PBEsol predicts that a neutral molybdenum vacancy in beta-molybdenum diboride in No. 166 (24-atom cell) has a mean outward shift of the defect site's first shell of neighbours of -0.033 Å and a largest shift of a host atom of 0.063 Å.